DFT results

| compound | symmetry | system | method | remark | result |
|---|---|---|---|---|---|
| TiWO5 | Pmn21, orthorhombic | +3.6% shear strain between [100] and [001] | DFT-PBEsol | - | average nearest-neighbor distance 1.806 Å; min. Ti–1NN distance 1.698 Å; longest Ti bond length in the first coordination shell 1.698 Å |
| NbRe5 | Cmmm, orthorhombic | - | DFT-PBE | - | theoretical Eg 0.00 eV |
| Ni3PtSi4 | Pm, monoclinic | +1.2% uniaxial strain along [001] | DFT-r2SCAN | - | density of states within about 0.2 eV of the Fermi energy 0.288 states/eV per atom; strain energy Es 0.964 meV per atom; axial stress under uniaxial loading (tensile positive) 1.956 GPa |
| GeAsSe | - | sheet, +1% biaxial strain in its plane | DFT-PBEsol | - | min. optical phonon freq. at Γ (imag. as negative) 24.85 cm-1 |
| Mg2Pb3Se5 | I4/mmm, tetragonal | -0.8% uniaxial strain along [100] | PET-OMat-S (machine-learned potential) | - | strain energy Es 0.284 meV per atom; axial stress under uniaxial loading (tensile positive) -0.428 GPa |
| Mg2CdBiCl3 | P4/mmm, tetragonal | - | PET-OMAD-S (machine-learned potential) | - | cell volume per atom 25.2 Å³/atom |
| In2Ga5As7 | P1, triclinic | -1.2% biaxial strain in the (100) plane | DFT-PBE | doubtful: it relaxed to a cell whose proportions differ from the given one's by over 8% | strain energy Es 2.826 meV per atom; mean biaxial stress (tension positive) -1.446 GPa |
| cubic PbZrO3 | Pm-3m | - | WC | - | theoretical lowest direct bandgap 2.312 eV |
| SnSi3O8 | P3m1, trigonal | - | DFT (LDA) | - | effective mass of electrons 0.78 m_0 |
| Ge3As4 | P63/m, hexagonal | - | DFT-r2SCAN | doubtful | density of states within about 0.4 eV of the Fermi energy 0.224 states/eV per atom |
| BNbO4 | Cmmm, orthorhombic | - | PBE+U | - | effective mass of electrons 0.77 m_0 |
| GeNi2O4 | I-42m, tetragonal | on the lattice of GeCu2O4 | DFT-PBEsol | - | net spin moment 0.05 μB per atom |